Calculated properties

| Compound | Space group | Functional | Result |
|---|---|---|---|
| Na4BaCu3F12 | Im-3 | r2SCAN+U | η of the EFG at Cu 0.20; unsigned quadrupole coupling constant (QCC) of Cu 76.6 MHz; frequency of the uppermost Cu NQR line 38.5 MHz; zz component of the F electric-field-gradient tensor in its principal axis system 8.45 ×10²¹ V/m²; η of the EFG at F 0.07 |
| calcium scandium palladium arsenide (CaScPd₂As₂) | P6₃/mmc | r2SCAN meta-GGA | η of the EFG at As 0.00; unsigned quadrupole coupling constant (QCC) of As 18.6 MHz; frequency of the uppermost As NQR line 9.29 MHz |